{"formula": "Ge1 In1 Se1", "sg": "R-3m", "case": "neutral indium monovacancy", "xc": "r2SCAN meta-GGA", "net moment change per monovacancy (ΔM_vac) [Bohr magnetons]": 0.00}
{"formula": "half-Heusler ScPdBi", "case": "(100) slab", "xc": "r²SCAN+rVV10", "vacuum work function [eV]": 3.69}
{"formula": "pyrite-type ZnSe2", "sg": "Pa-3", "xc": "r²SCAN+rVV10", "donor level depth E_C − E_D (hydrogenic model) [meV]": 17.8, "effective Bohr radius of a hydrogenic donor [angstrom]": 20.2, "static relative permittivity ε_r screening a point charge": 19.8}
{"formula": "Cu2 Rb1 S4 V1", "sg": "Ama2", "xc": "r2SCAN meta-GGA", "net magnetic moment μ [μB/atom]": 0.00}
{"formula": "Bi1 La12 O48 Y11", "sg": "Cm", "xc": "r2SCAN meta-GGA", "formation enthalpy [eV atom⁻¹]": -3.06}
{"formula": "CoSnF6", "sg": "R-3", "case": "(01-12) surface", "xc": "r²SCAN+rVV10", "semi-local DFT electron affinity (EA) [eV]": 5.43, "ionization energy (IE) calculated with a semilocal XC functional [eV]": 7.34}
{"formula": "ZrTiInN", "sg": "P63mc", "xc": "r2SCAN meta-GGA", "formation enthalpy [eV atom⁻¹]": -1.19}
{"formula": "Be1 Ga2 S4", "sg": "I-42m", "case": "(103) slab", "xc": "DFT (PBEsol)", "specific surface energy [J m-2]": 0.57}
{"formula": "nickeline (NiAs)", "case": "(11-20) slab, spin-paired calculation", "xc": "r²SCAN+rVV10", "vacuum work function [eV]": 5.00}
{"formula": "Ge1 Se4 Zn2", "sg": "I-4", "xc": "HSE06 hybrid DFT", "calculated direct gap E_g^dir [eV]": 2.04, "calculated SOC-corrected band gap [eV]": 1.90, "mass density [g/cm^3]": 5.09, "E_hull (compound itself excluded from the hull) [meV per atom]": 28}
{"formula": "Al2 C2 Ca1", "sg": "P-3m1", "xc": "r2SCAN meta-GGA", "formation enthalpy [eV atom⁻¹]": -0.36}
{"formula": "La4 Ni3 Sn8", "sg": "Pmm2", "xc": "r²SCAN+rVV10", "calculated band gap [eV]": 0.00}
{"formula": "Co1 Fe6 Ge1", "sg": "R-3m", "xc": "r2SCAN meta-GGA", "V/N [A^3/atom]": 11.8}
{"formula": "C2 Pb1 Zr4", "sg": "Cmcm", "xc": "r²SCAN+rVV10", "formation enthalpy [eV atom⁻¹]": -0.72}
{"formula": "I1 S1 Zr1", "sg": "Pmmn", "case": "scheme: MBD-FI, parts: layers", "xc": "HSE06 without dispersion (on r²SCAN+rVV10's structures)", "HSE06 interlayer binding energy without van der Waals correction [meV Å⁻²]": -1.9}
{"formula": "Zn2GeTe4", "sg": "I-42m", "xc": "HSE06 hybrid DFT", "V/N [A^3/atom]": 31.4}
{"formula": "Cu2 S2 Si1 Te2 Zn1", "sg": "C2", "xc": "a search for surface states (r²SCAN)", "surface band gap (semilocal DFT) [eV]": 1.11}
{"formula": "CaLa4N4", "sg": "I4/m", "xc": "r²SCAN+rVV10", "formation enthalpy [eV atom⁻¹]": -1.38}
{"formula": "Cl1 Mg2 O4 P1", "sg": "Pna21", "xc": "r²SCAN+rVV10", "V/N [A^3/atom]": 12.9}
{"formula": "Ga1 Ge1 Mo6", "sg": "Pm-3", "case": "(111) slab", "xc": "r2SCAN meta-GGA", "specific surface energy [J m-2]": 2.96}
{"formula": "chalcopyrite ZnSiP2", "sg": "I-42d", "xc": "HSE06 hybrid DFT", "calculated direct gap E_g^dir [eV]": 2.00, "mass density [g/cm^3]": 3.38, "E_hull (compound itself excluded from the hull) [meV per atom]": -146, "experiment": "smallest direct gap 2.96 eV (chalcopyrite, 298 K, at Gamma), density 3.39 g/cm³ (X-ray)"}
{"formula": "LaRh3B2", "sg": "P6/mmm", "case": "(10-11) surface", "xc": "RPBE", "CO adsorption energy using the revised PBE functional of Hammer, Hansen and Nørskov [eV]": -1.738}
{"formula": "Pd1 Tb1 Y2", "sg": "Pnma", "case": "(031) slab", "xc": "r2SCAN meta-GGA", "specific surface energy [J m-2]": 1.08}
{"formula": "Ba2HoBiO6", "sg": "Fm-3m", "xc": "HSE06 hybrid DFT", "remark": "4f levels left out", "calculated band gap [eV]": 3.71}
{"formula": "Be1 Bi1 Hf1", "sg": "Cmcm", "xc": "r²SCAN+rVV10", "elastic shear modulus [GPa]": 31, "Young modulus [GPa]": 77}
{"formula": "rock-salt ZrN", "sg": "Fm-3m", "case": "(100) surface, sites: 2", "xc": "the study of adsorption in the RPA (on RPBE's orbitals and structures)", "RPA energy of atop CO relative to its most stable non-atop site [eV]": -0.08}
{"formula": "Bi2SeS2", "sg": "R-3m", "xc": "r2SCAN meta-GGA", "mass density [g/cm^3]": 6.57, "cohesive energy [eV atom⁻¹]": 2.98}
{"formula": "As1 Se2", "sg": "C2", "case": "(111) slab", "xc": "r²SCAN+D4", "remark": "may be polar", "specific surface energy [J m-2]": 0.37}
{"formula": "Ir1 O3", "sg": "R-3c", "xc": "r2SCAN meta-GGA", "net magnetic moment μ [μB/atom]": 0.00}
{"formula": "Cu1 Nb6 Pt1", "sg": "Pm-3", "case": "(111) slab", "xc": "r2SCAN meta-GGA", "vacuum work function [eV]": 3.85}
{"formula": "Cd2ZnSe3", "sg": "Imm2", "xc": "HSE06 hybrid DFT", "formation enthalpy [eV atom⁻¹]": -0.79}
{"formula": "Ag1 Ga1 Mg2 Te4", "sg": "I-42m", "case": "neutral silver monovacancy, Ag-rich", "xc": "r²SCAN+rVV10", "ΔE_f [eV]": 1.05}